Simulation summary

LuF3 (space group P-3c1, no. 165), V_{F}⁰ defect (next to 6 F and 3 Lu), 24-atom cell, F-rich | PBE | defect formation energy: 6.04 eV
Sb4AsTe4Br, V_{Te}⁰ defect (site 1 of 4) in a sheet, 20-atom cell, from the pure elements | r²SCAN (remark: doubtful: it includes the strain energy of another functional's geometry) | defect formation energy: 1.00 eV
Zr3O (space group P6_322, no. 182), V_{O}⁰ defect, 24-atom cell, O-rich | LDA (remark: doubtful: it includes the strain energy of another functional's geometry) | defect formation energy: 6.88 eV
In3GaSe4 (space group P3m1), neutral In-on-Ga antisite (site 2 of 2), 48-atom cell, from the pure elements | PBE+D3(BJ) | defect formation energy: 0.01 eV
BaSrTi2O6 (space group Pm, no. 6), V_{O}⁰ defect (site 3 of 4), 30-atom cell, from the pure elements | PBE (remark: doubtful: it includes the strain energy of another functional's geometry) | defect formation energy: 5.09 eV
Cd2PCl (space group R3m), neutral Cl vacancy, 28-atom cell, from the pure elements | MACE-MPA-0+D3(BJ) (machine-learned potential) | defect formation energy: 2.56 eV
GaSb (space group P3m1), neutral Ga vacancy, 36-atom cell, Sb-rich | PBEsol (remark: doubtful) | defect formation energy: 1.60 eV
calcite-type InBO3, V_{In}⁰ defect, 40-atom cell, from the pure elements | TPSS (remark: doubtful: it includes the strain energy of another functional's geometry) | defect formation energy: 9.49 eV
Na2ClBr (space group R-3m), neutral Na interstitial, 28-atom cell, from the pure elements | vdW-DF (remark: doubtful: it includes the strain energy of another functional's geometry) | defect formation energy: 2.83 eV
LiBiTi2O6 (space group Pm, no. 6), V_{O}⁰ defect (next to 2 Ti), 30-atom cell, from the pure elements | WC (remark: doubtful: it includes the strain energy of another functional's geometry) | defect formation energy: 4.60 eV
ZrTa2C3 (space group Immm), neutral C vacancy (site 2 of 2), 30-atom cell, from the pure elements | PET-OMAD-S (machine-learned potential) | defect formation energy: 0.86 eV
4H-SiC (space group P63mc), neutral C vacancy (site 2 of 2), 32-atom cell, C-rich | optB86b-vdW (remark: doubtful: it includes the strain energy of another functional's geometry) | defect formation energy: 4.06 eV
TaNbC (space group P2/m, no. 10), V_{Ta}⁰ defect, 24-atom cell, from the pure elements | SevenNet-0 (machine-learned potential) | defect formation energy: 3.94 eV
SnGeO4 (space group Pnc2, no. 30), V_{O}⁰ defect (next to 1 Ge and 2 Sn), 24-atom cell, from the pure elements | LDA | defect formation energy: 4.17 eV
Si8CGe7 (space group P1, no. 1), V_{Si}⁰ defect (site 3 of 4), 32-atom cell, from the pure elements | optB88-vdW (remark: doubtful: it includes the strain energy of another functional's geometry) | defect formation energy: 2.16 eV
Al2S3 (space group R-3c), neutral Al vacancy, 30-atom cell, S-rich | LDA (remark: doubtful: it includes the strain energy of another functional's geometry) | defect formation energy: 3.15 eV
Al2CO (space group P-6m2, no. 187), V_{Al}⁰ defect (next to 3 C and 2 O), 32-atom cell, from the pure elements | r²SCAN | defect formation energy: 6.00 eV
In6P5Sb (space group P1, no. 1), V_{In}⁰ defect (site 6 of 6), 36-atom cell, from the pure elements | r²SCAN (remark: doubtful: it includes the strain energy of another functional's geometry) | defect formation energy: 4.21 eV
Ta2Se (space group P4/nmm, no. 129), V_{Se}⁰ defect, 24-atom cell, Ta-rich | PET-OMat-S (machine-learned potential) (remark: doubtful: it includes the strain energy of another functional's geometry) | defect formation energy: 1.11 eV
YScSiO5 (space group C2, no. 5), Y_{i}⁰ defect, 32-atom cell, from the pure elements | vdW-DF2 (remark: doubtful: it includes the strain energy of another functional's geometry) | defect formation energy: 4.56 eV
NbW3Te8 (space group Pm, no. 6), V_{Te}⁰ defect (site 3 of 8), 24-atom cell, from the pure elements | rev-vdW-DF2 | defect formation energy: 2.80 eV
SnSi3 (space group R3m, no. 160), Sn_{Si}⁰ defect (next to 3 Si and 1 Sn), 28-atom cell, Si-rich | PET-MAD-S 1.6 (machine-learned potential) | defect formation energy: -0.59 eV
CdZnSnGeO6 (space group R3, no. 146), V_{Ge}⁰ defect, 40-atom cell, from the pure elements | PET-OMat-S (machine-learned potential) | defect formation energy: 9.07 eV
In2Te3 (space group Immm, no. 71), V_{Te}⁰ defect (site 4 of 4), 30-atom cell, In-rich | PBEsol (remark: doubtful: it includes the strain energy of another functional's geometry) | defect formation energy: -0.41 eV
Al2Se3 (space group R3), neutral Se interstitial, 30-atom cell, Al-rich | PET-OMat-S (machine-learned potential) | defect formation energy: 2.47 eV
Nb3CN2 (space group Amm2), neutral N-on-C antisite, 30-atom cell, from the pure elements | PET-MAD-S 1.6 (machine-learned potential) | defect formation energy: -1.95 eV
AlBN2 (space group P3m1), neutral B-on-Al antisite, 36-atom cell, from the pure elements | PET-OMat-S (machine-learned potential) | defect formation energy: 0.17 eV
HfZrO4 (space group I4_1/a, no. 88), V_{O}⁰ defect, 24-atom cell, from the pure elements | PBE | defect formation energy: 5.95 eV
RbKRhF6 (space group F-43m, no. 216), V_{Rb}⁰ defect, 36-atom cell, from the pure elements | PBEsol | defect formation energy: 5.08 eV
IrPt2Ni5Si8 (space group Pm, no. 6), Pt_{Ni}⁰ defect (site 4 of 5), 32-atom cell, from the pure elements | LDA (remark: doubtful: it includes the strain energy of another functional's geometry) | defect formation energy: -0.26 eV
Ti2PtNiSi2 (space group Pmc21), neutral Ti vacancy (next to 4 Ni, 2 Pt, 5 Si and 4 Ti), 24-atom cell, from the pure elements | LDA (remark: doubtful: it includes the strain energy of another functional's geometry) | defect formation energy: 3.85 eV
Ga4Al4P7As (space group P3m1, no. 156), Ga_{Al}⁰ defect (site 1 of 4), 48-atom cell, from the pure elements | LDA (remark: doubtful: it includes the strain energy of another functional's geometry) | defect formation energy: 0.47 eV